ScGe2SbSe5 (P3m1), Ga_Ge center (site 2 of 2), x_Ga = 12.5% by rev-vdW-DF2 → theoretical width of the largest electronic gap close to EF 0.424 eV, theoretical electronic gap between occupied and empty levels 0.000 eV
LaLuTa2O8 (C2) by HSE06@PBE → theoretical width of the largest electronic gap close to EF 5.878 eV, theoretical electronic gap between occupied and empty levels 5.878 eV